Q: What does spin-polarised G₀W₀@r²SCAN (with r²SCAN+U's spin-orbit coupling added) give for Ni2MoO4 in Fd-3m (start: r²SCAN)?
A: The band gap by G0W0 from r2SCAN with spin-orbit coupling is 1.27 eV, the splitting of the conduction edge between the spins by G0W0 from r2SCAN with spin-orbit coupling is 0.75 eV and the margin from the conduction edge up to the lowest empty d level by G0W0 from r2SCAN with spin-orbit coupling is 0.00 eV.

Task: estimate the spin-polarised G₀W₀@r²SCAN (with PBEsol+U's spin-orbit coupling added) result for spinel Co₃O₄ (start: r²SCAN).
Answer: band gap by G0W0 from r2SCAN with spin-orbit coupling 1.92 eV, splitting of the conduction edge between the spins by G0W0 from r2SCAN with spin-orbit coupling 0.00 eV and margin from the conduction edge up to the lowest empty d level by G0W0 from r2SCAN with spin-orbit coupling 0.00 eV